Q: What does DFT (PBE) give for Na3Ag2Cl5 (R-3m)?
A: The effective mass of electrons is 0.39 m_0.

Task: estimate the DFT (PBEsol) result for monoclinic HfGeSi4N8 (Pm, monoclinic).
Answer: effective mass of electrons 0.57 m_0

Task: estimate the DFT-LDA result for Sn4HfGe3N8 (Pm).
Answer: effective mass of electrons 0.45 m_0

Q: What does r2SCAN meta-GGA give for cubic thallium tantalum selenide (I-43m, cubic) (remark: doubtful)?
A: The effective mass of electrons is 1.00 m_0.